First-principles data

We ran HSE06 hybrid DFT on Ga4AlAs5 (space group I-4m2) and found that its cell volume per atom is 22.9 Å^3/atom.